Simulation summary

Ba4O3 (P-43m), Cl on O's site, in the growth that favours it most; r2SCAN+rVV10 with HSE06 band edges; defect formation enthalpy with the Fermi energy at midgap 0.44 eV